DFT results

Within HSE06 ΔSCF on r2SCAN+rVV10 geometries, an N atom (bonded to 2 C and Ti, and to Si of the surface; one of 3 alike) of intact adsorbed Ti(NMe2)4 on clean (0001) surface of β-Si3N4 (coverage 0.67 per nm²) (remark: its lab check passed, but had no case like this; the surface is metastable, as it has a lower form; at best metastable, as a reacted form is lower) is found to have a core-level N 1s binding energy (from the vacuum level of the adsorbate-free surface, calibrated to one measured line) of 405.42 eV and a core-level N 1s binding-energy shift (relative to the substrate's own line) of 2.76 eV.